cubic PbTiO3 (space group Pm-3m), started as Pmmm by DFT (r2SCAN) => energy relative to the I4/m phase 24.57 meV per atom